Crystal & Space group & Case & Theory & Remark & Result \\
\hline
diffusion of the pair of substitutional Cu and a vacancy on Si sites along the (211) twin boundary in C11b WSi2 & - & - & GGA-PBEsol & not checked against measurements & energy barrier to migration along [1$\bar{2}$0] 1.54 eV; energy barrier to migration along [21$\bar{5}$] 1.79 eV \\
the reaction AlH2(Me-amd)* → AlH2* + Me-amd* on Al/Cu-terminated θ-CuAl2(101) & - & Me-amd: N,N'-dimethylacetamidinate & harmonic transition-state theory on optB88-vdW//rev-vdW-DF2 & the same calculation in rev-vdW-DF2 missed its lab check on barriers & log₁₀ of the forward rate constant k$_{f}$ (s⁻¹) at 200 °C 9.8; log₁₀ of the forward rate constant k$_{f}$ (s⁻¹) at 300 °C 10.5; log₁₀ of the forward rate constant k$_{f}$ (s⁻¹) at 400 °C 10.9; log10 k$_{b}$ (s⁻¹ per site, unit coverages) at 300 °C 12.1; log10 of the reaction probability per incident gas molecule at 300 °C 0.0 \\
amorphous HfO$_{2}$ surface at a coverage of 6.7 OH per nm² & - & C atom (in a molecule with no bond to the surface; bonded to H and 2 C; one of 2 alike) of intact adsorbed pyrrole, surface concentration Γ = 0.84 nm⁻² & r²SCAN on r²SCAN+rVV10 geometries & one small patch, and a learned potential made the glass & ground-state QTAIM charge of C 0.05 e; QTAIM charge of C in the presence of the core hole, including the hole's charge -1.23 e; screening electrons gained by the adsorbate with the core hole (Bader count, which overstates charge transfer) 0.11; initial-state ΔBE(C 1s) range across like atoms (max − min) 0.10 eV \\
Si(110), with one H on each top Si atom & - & etch step (*Si)(*SiH)2SiH + I(g) → (*Si)(*SiH)2Si• + HI(g) (I• taking H), 1.25 nm² cell & HSE06-D3(BJ)//r²SCAN+rVV10 & its k-points omit Γ, so the gap may be too wide & calculated electronic band gap of the thin slab prior to the step, with surface states included 2.51 eV; vacuum-referenced highest occupied eigenvalue of the slab prior to the step -5.54 eV; energy of the lowest unoccupied state of the initial slab, referenced to vacuum -3.03 eV; calculated thin-slab band gap including surface states after the reaction step and removal of any gaseous product 1.57 eV; vacuum-referenced energy of the slab's highest occupied state after reaction and desorption of any volatile product -5.28 eV; E$_{LUMO}$ − E$_{vac}$ of the slab (after the step, any gaseous product desorbed) -3.71 eV \\
wurtzite zinc(II) oxide & - & N interstitial, charge 0, spin 1/2, about Cs symmetry, nucleus: Zn with 4 O at 1.93 to 1.97 Å, 2.69 Å from the atom with the most spin, mean of 2 alike & r²SCAN on HSE06 geometries & the isotropic part lacks core polarization & isotropic part of the zinc-67 hyperfine coupling 13.8 MHz; axial hyperfine parameter b(⁶⁷Zn) (where A∥ = a + 2b) 2.41 MHz \\
the intermediate in the aqueous cleavage of the Si-O bond of Si(CH2CH2CF3)(CH3)2-OSiH3 (a cluster model of a silylated oxide or low-k film) by OH⁻ & - & 3 further explicit waters, etchant at 1 mol/L, associative path; at this point: adduct & ωB97M-V/SMD//B3LYP-D4 & - & Wiberg bond order between the central Si and the leaving O 0.48; IAO net charge q(Si) of the central atom 1.52 e; leaving-oxygen IAO charge -1.05 e \\
intragranular diffusion of Nb in bulk Rh & - & - & RPBE & the same calculation in r2SCAN missed its lab check & energy difference between substitutional Nb and the most stable state of Nb there 0.00 eV; relative energy of the substitutional Nb–vacancy pair on Rh sites, referenced to the most stable Nb state there 1.60 eV \\
polar Pca2_1 ZrO$_{2}$(001) slab between the (110) faces of two tungsten electrodes shorted together & - & 8 cation planes thick, bcc W strained to fit the film, abrupt single-domain model, polarization counted from cubic fluorite, with 1/2 O removed and 1/2 F added for each outermost cation at its top interface, polarized toward the top interface, planes counted from the interface that the polarization points away from & r²SCAN+rVV10 & not checked against measurements & mean net Bader charge on the cations of cation layer 7 2.67 e; mean net Bader charge on the cations of cation layer 8 2.21 e \\
the fifth transition state in the aqueous cleavage of the Si-N bond of Si(NH2)2(OH)-NHSiH3 (a cluster model of silicon nitride) by acid hydrolysis with H3O⁺ & - & 2 further explicit waters, etchant at 1 mol/L, associative path; at this point: Si-N breaks & B3LYP-D4/C-PCM & - & Si–N(leaving group) distance 2.562 Å; modulus of the imaginary frequency ω$_{i}$ 113 cm⁻¹ \\
a regular Si-Si bond with added F near the interface of SiO2 on relaxed Si0.25Ge0.75(001) & - & 0.7 Å into the Si0.25Ge0.75 from interface 2 & r²SCAN & one site in one model; the passivant doesn't stay bonded at the defect; the defect moves or rebonds away from this site; not checked against measurements & E$_{b}$,F (positive if bound) w.r.t. interstitial F 8.6 Å into Si$_{0.25}$Ge$_{0.75}$ at E$_{F}$ = E$_{V}$(Si$_{0.25}$Ge$_{0.75}$) 1.40 eV; binding energy of F (positive for bound) referenced to the F interstitial 8.6 Å deep in Si$_{0.25}$Ge$_{0.75}$, E$_{F}$ at midgap of Si$_{0.25}$Ge$_{0.75}$ 1.40 eV; F trapping energy relative to the F interstitial 8.6 Å into Si$_{0.25}$Ge$_{0.75}$ (positive = bound), E$_{F}$ = E$_{C}$ of Si$_{0.25}$Ge$_{0.75}$ 1.40 eV \\
Ti$_{2}$CN & #141 & In diffusing by the vacancy mechanism, ordered-alloy cell, substitutional defect at Ti as a complex with a Ti monovacancy & optB86b-vdW on r²SCAN geometries & the same calculation in r2SCAN missed its lab check; diffusion in real samples may be far faster & activation energy for diffusion including the vacancy formation energy relative to bulk titanium 9.91 eV \\
molybdenum & #229 & periodically ordered alloy containing 1 As_Mo per 16 Mo lattice sites, charge-neutral Mo$_{15}$As cell with Pm-3m symmetry & GGA-PBEsol & - & average lattice constant a (per host unit cell) 3.125 Å \\
interface model of orthorhombic Hf$_{0.5}$Zr$_{0.5}$O$_{2}$(100) on a-SiO$_{2}$ & - & O atom (bonded to 2 Hf at 2.06 to 2.59 Å and 2 Zr at 2.07 to 2.15 Å; 2.8 Å from the defect's centre; 2.9 Å into the orthorhombic Hf0.5Zr0.5O2 from the interface) at an O vacancy (charge +1; spin moment 1 μB; 4.5 Å into the orthorhombic Hf0.5Zr0.5O2 from the interface) in a stack & PBEsol ΔSCF on HSE06 geometries & atoms' shifts narrowly missed their lab check; one small model of the interface; the alloy is an ordered stand-in & initial-state part of the defect-induced O 1s BE shift (same atom, with vs. without the defect) 0.27 eV; final-state (screening) contribution to the O 1s binding energy shift relative to the same atom in the defect-free structure -0.07 eV \\
wurtzite AlN & P63mc & Hf on Al's site next to Zr on Al's site, charge 0, spin 1, about Cs symmetry, nucleus: Zr with 5 N at 2.09 to 2.79 Å, part of the defect and with the most spin & DD-PBE0 on HSE06 geometries & hardly checked against measurements for such a metal; the ground state is unsure; much of the isotropic part may be the PAW potential's error; the isotropic part is numerically unsure by about 3 MHz; the orbital term is left out, and may be large; the isotropic part lacks core polarization & ⁹¹Zr Fermi contact term A$_{iso}$ 17.9 MHz \\
a-InGaZnO (In:Ga:Zn = 3:1:2) & - & O atom (bonded to 2 In, 1 Ga and 1 Zn; to 1 In, 1 Ga and 1 Zn without the defect; 3.19 Å from the defect) at interstitial H (charge +1; as a hydroxyl; nearest metals Ga at 2.3 Å, In at 2.7 Å, In at 2.7 Å, In at 2.9 Å and In at 2.9 Å) & r²SCAN & not checked against measurements; a learned potential made the glass; includes a lasting rearrangement of the glass; without the cell's charged background, about 0.2 eV higher per unit of positive charge; with the core hole its sign may differ & O 1s BE shift (initial state only) vs. mean O BE of the defect-free film -0.34 eV; initial-state O 1s core-level shift (CLS) from the same atom's binding energy in the pristine structure -0.11 eV \\
bimolecular gas-phase abstraction step GeH$_{3}$ + TiCl$_{4}$ → GeH$_{3}$Cl + TiCl$_{3}$ & - & - & CCSD(T)//ωB97X-D3(BJ) & the same calculation in ωB97M-V missed its lab check on transition metals' reaction enthalpies & ΔH$_{r}$(T = 298 K) -35.6 kJ mol⁻¹ \\